Simulation summary

Crystal	Case	Method	Remark	Lower limit of log10 of the uptake rate on Mo(110) over that on SiO2 (150 °C)	Lower limit of log10 of the uptake rate on Mo(110) over that on SiO2 (250 °C)	Lower limit of log10 of the uptake rate on Mo(110) over that on SiO2 (350 °C)	Upper limit of log10 of the uptake rate on Mo(110) over that on SiO2 (150 °C)	Upper limit of log10 of the uptake rate on Mo(110) over that on SiO2 (250 °C)	Upper limit of log10 of the uptake rate on Mo(110) over that on SiO2 (350 °C)
bare Mo(110) vs. a-SiO2 (4.1 OH/nm²)	initial uptake of bis(ethylbenzene)molybdenum after the inhibitor acetylacetone (enol) (100 Pa; a layer with a one-molecule gap in each cell wherever it stays), precursor partial pressure 10 Pa	transition-state theory on optB88-vdW//r2SCAN+rVV10 (no better than guessing on published processes)	r2SCAN+rVV10 missed its lab check on sticking probabilities; first steps on ideal surfaces, not a film's selectivity; one patch of a glass that a learned potential made; the limits are for a further step that takes 1 s or no time; the slab has a lower form; this approach missed its lab check on selectivity; uptake on Mo(110) may be too high; uptake on SiO2 is rough	-2.7	-1.3	-1.1	0.5	3.0	4.7